Simulation summary

Within DFT-r2SCAN, ordered HfSb0.25As0.5P0.25 (P-6m2, hexagonal) is found to have a bulk modulus of 131 GPa.
Within DFT-r2SCAN, Hf2RhAu (P4/mmm, tetragonal) is found to have an absorption of a small sphere in water (400 to 700 nm) of 27 μm²/μm³ and an absorption of a small sphere in water (700 to 1350 nm) of 4.1 μm²/μm³.
Cs3SrSn2Br9 (P-3m1) was studied in DFT-HSE06, where its computed least direct gap equals 2.58 eV, its computed band gap with spin-orbit coupling equals 2.42 eV and its computed least direct gap with spin-orbit coupling equals 2.42 eV.
Within DFT-r2SCAN, SrAg2Au (Cmcm) is found to have a computed band gap with spin-orbit coupling of 0.00 eV.
Within r2SCAN+rVV10, Li4TbDy3Te8 (R-3m, rhombohedral) is found to have an energy of formation of -1.5 eV per atom.
La2Y4Sn3O2 (I4/mmm) was studied in DFT-r2SCAN, where its electrons per atom (filled shells, Sn 5s) equals 1.3, its band centre from the Fermi level (filled shells, Sn 5s) equals -7.44 eV, its electrons per atom (filled shells, Sn 5p) equals 3.2, its band centre from the Fermi level (filled shells, Sn 5p) equals -1.96 eV, its electrons per atom (filled shells, O 2p) equals 4.9 and its band centre from the Fermi level (filled shells, O 2p) equals -5.47 eV.
Within r2SCAN+rVV10, RbSb4F13 (I4/m, tetragonal) is found to have a quadrupole coupling size (Sb) of 492 MHz and a highest NQR line (Sb) of 147 MHz.
C8H5NOS2 (Pna2_1, orthorhombic) was studied in r2SCAN with spin–orbit coupling, where its r2SCAN gap with the coupling equals 2.95 eV.
AcMnTeO6 (Cc, monoclinic) was studied in r2SCAN+U, where its energy of formation equals -2.3 eV per atom.
Hf5ZnIn4 (P4/mmm, tetragonal) was studied in DFT-r2SCAN (remark: metallic, and in good metals electrons carry most of the heat), where its bulk over shear modulus equals 1.92, its longitudinal sound speed equals 4.01 km/s, its transverse sound speed equals 2.23 km/s, its mean sound speed equals 2.48 km/s, its Debye temperature equals 269 K and its minimum lattice thermal conductivity equals 0.63 W/(m K).
ordered Cd0.2Zn0.8Te0.8S0.2 (Imm2, orthorhombic) was studied in r2SCAN with spin–orbit coupling, where its valence spin splitting equals 0.00 meV, its conduction spin splitting equals 0.00 meV and its conduction spin splitting coefficient α equals 0.10 eV Å.
SrEr2Se4 (Pnma, orthorhombic) was studied in r2SCAN+rVV10, where its elastic constant (C11) equals 90.9 GPa, its elastic constant (C12) equals 33.5 GPa, its elastic constant (C13) equals 37.9 GPa, its elastic constant (C22) equals 116 GPa, its elastic constant (C23) equals 41.7 GPa and its elastic constant (C33) equals 112 GPa.
AgGa6Al5 (C2/m, monoclinic) was studied in DFT-r2SCAN, where its states at the Fermi level equals 0.32 per eV per atom.
Within DFT-r2SCAN, Sr2Pd4Al3 (Cmce, orthorhombic) is found to have an energy of formation of -0.7 eV per atom.
Within r2SCAN shifted to the HSE06 gap, BaBiZnF7 (P21/c) is found to have a refractive index at long wavelengths of 1.64, an electronic permittivity of 2.69, a refractive index at 589 nm of 1.66, a birefringence at long wavelengths of 0.025, a birefringence at 589 nm of 0.025 and a Abbe number of 53.
double perovskite LiSr2ReO6 (I4/m, tetragonal) was studied in DFT-r2SCAN, where its electrons per atom (filled shells, Re 5d) equals 3.8, its band centre from the valence band top (filled shells, Re 5d) equals -4.82 eV, its electrons per atom (filled shells, O 2p) equals 5.0 and its band centre from the valence band top (filled shells, O 2p) equals -1.99 eV.